DFT results

The reaction SiCl4(g) → SiCl3* + Cl* (dissociative adsorption) at two neighbouring rebonded atoms at a step's foot (bare Si and bare Si) on otherwise hydrogen-terminated Si(001) 2x1 surface with rebonded SB-type steps (4.73 nm² cell) was studied in r²SCAN+rVV10, where its zero-point energy correction to the adsorption energy before reaction equals 0.01 eV and its ZPE contribution to the overall reaction energy, from the separated reactants to the product equals 0.03 eV.